{"compound": "substitutional N on an O site near the amorphous HfO₂/amorphous In₃GaZn₂O₈ interface", "system": "site in the amorphous HfO₂ film, 0.5 Å off interface 1, bonds to 2 hafnium, 1 indium and 1 zinc", "method": "TASK", "remark": "one site in one model; includes a wider rearrangement of the stack; not converged with the cell's size; the same calculation in HSE06 missed its lab check", "ε(+5/+4) − E_VBM, a-In₃GaZn₂O₈ [eV]": 0.44, "ε(+4/-1) − E_VBM, a-In₃GaZn₂O₈ [eV]": 0.27}